Simulation summary

| Crystal | Space group | Theory | Remark | Result |
|---|---|---|---|---|
| Li3TaNb2O9 | Cm | rSCAN | - | hole effective mass (harmonic mean over directions) 1.628 m0 |
| HfTi2SiO8 | C2/m | SCAN | doubtful | electron effective mass 1.14 m0 |